Calculated properties

yttrium niobium oxide (YNbO4) in Pmc21
functional: MACE-MPA-0 (machine-learned potential)
compression modulus: 120 GPa

CsCl-type MnHg in Pm-3m
functional: DFT-PBEsol
remark: not the ground state
magnetic moment per atom: 1.86 Bohr magnetons per atom